DFT results

Crystal & Case & Functional & Remark & Share of the doped holes in layer 3 from the bottom at p$_{2D}$ = 1×10¹³ cm⁻² & Share of the doped holes in layer 4 from the bottom at p$_{2D}$ = 1×10¹³ cm⁻² & Share of the doped holes in layer 1 from the bottom at p$_{2D}$ = 0.3×10¹³ cm⁻² & Share of the doped holes in layer 2 from the bottom at p$_{2D}$ = 0.3×10¹³ cm⁻² & Share of the doped holes in layer 3 from the bottom at p$_{2D}$ = 0.3×10¹³ cm⁻² & Share of the doped holes in layer 4 from the bottom at p$_{2D}$ = 0.3×10¹³ cm⁻² \\
\hline
a 4-layer stack of MoS2 in AbA BcB AbA BcB stacking & sites lettered from the bottom, anions in capitals, doped by two symmetric gates, carriers at 300 K, atoms held fixed & rev-vdW-DF2 with spin-orbit coupling & not checked against measurements & 0.35 & 0.12 & 0.11 & 0.43 & 0.36 & 0.10 \\
4L-MoSe$_2$ in the AbA-BcB-AbA-BcB configuration & sites lettered from the bottom, anions in capitals, doped by two symmetric gates, carriers at 300 K, atoms held fixed & rev-vdW-DF2 & not checked against measurements & 0.35 & 0.12 & 0.11 & 0.44 & 0.35 & 0.10 \\
4L-WS$_2$ in the AbA-BcB-AbA-BcB configuration & sites lettered from the bottom, anions in capitals, doped by two symmetric gates, carriers at 300 K, atoms held fixed & DFT (LDA) & not checked against measurements & 0.35 & 0.11 & 0.11 & 0.43 & 0.36 & 0.10 \\